Calculated properties

Mo2Sr5N7 in P-1, hole transport; HSE06 + SOC (remark: The holes are so heavy that they may hop rather than move in bands, which the calculation assumes); Seebeck coefficient at 900 K (doping 1e+18 per cm³): 704 μV/K; Seebeck coefficient at 900 K (doping 1e+19 per cm³): 506 μV/K; Seebeck coefficient at 900 K (doping 1e+20 per cm³): 306 μV/K; Seebeck coefficient at 900 K (doping 1e+21 per cm³): 86 μV/K
BaLiPO4 in P31c, electron carriers; HSE06 + SOC; Seebeck coefficient at 900 K (doping 1e+18 per cm³): -562 μV/K; Seebeck coefficient at 900 K (doping 1e+19 per cm³): -365 μV/K; Seebeck coefficient at 900 K (doping 1e+20 per cm³): -179 μV/K